First-principles data

Task: estimate the HSE result for a Sn-for-Mg substitution in rutile magnesium fluoride (space group P42/mnm, #136).
Answer: nearest-neighbour Sn–F distance, charge state +2 1.96 angstrom, Δr(Sn) from the lattice site, q = +2 0.01 angstrom, nearest-neighbour Sn–F distance, charge state +1 2.09 angstrom, Δr(Sn) from the lattice site, q = +1 0.00 angstrom, nearest-neighbour Sn–F distance, charge state 0 2.24 angstrom and Δr(Sn) from the lattice site, q = 0 0.19 angstrom

Q: What does HSE give for a Sn-for-Al substitution in α-aluminium fluoride?
A: The nearest-neighbour Sn–F distance, charge state +1 is 1.94 angstrom, the Δr(Sn) from the lattice site, q = +1 is 0.00 angstrom, the nearest-neighbour Sn–F distance, charge state 0 is 2.08 angstrom, the Δr(Sn) from the lattice site, q = 0 is 0.02 angstrom, the nearest-neighbour Sn–F distance, charge state -1 is 2.21 angstrom and the Δr(Sn) from the lattice site, q = -1 is 0.36 angstrom.

Task: estimate the r²SCAN result for a Sn-for-Ca substitution in α-calcium fluoride.
Answer: nearest-neighbour Sn–F distance, charge state -4 2.42 angstrom and Δr(Sn) from the lattice site, q = -4 0.85 angstrom